Calculated properties

Formula	Space group	System	Functional	Remark	Result
AuCo₄	I4/m, No. 87	(001)-layered antiferromagnetic order	HISS	-	density of states within about 0.4 eV of the Fermi level 0.274 states/eV per atom; largest spin moment on one atom 1.846 μB
Mo₃Se₂Te₆Ti	P3m1, No. 156	-1.5% (0001) biaxial strain	r²SCAN+rVV10	-	density of states within about 0.4 eV of the Fermi level 0.281 states/eV per atom; energy relative to the unstrained cell 6.033 meV/atom; mean in-plane stress, positive in tension -2.440 GPa
NpSi	P2₁/m, No. 11	+4.5% (100) biaxial strain	DFT (LDA)	-	density of states within about 0.4 eV of the Fermi level 2.424 states/eV per atom; largest spin moment on one atom 3.165 μB
Ga3B5N6Sb2	Pm	on the lattice of Al3B5N6Sb2	r²SCAN+rVV10	doubtful: a control may not isolate what it is meant to, or may not be quite as described	density of states within about 0.4 eV of the Fermi level 0.112 states/eV per atom